DFT results

Calculations on the reaction 1/2 N2(g) → N(surface) on bare buckled-dimer Ge(100), p(2×2) cell, following nitrogen adsorption to 12.5 × 10¹⁴ cm⁻² (1.28 nm² cell) with rev-vdW-DF2//r2SCAN+rVV10 (remark: r2SCAN+rVV10 missed its lab check on metals; a rebuilt layer, which a real surface needn't reach) yield a mean reaction energy (from 9.4 per nm² up to this coverage) of -0.15 eV.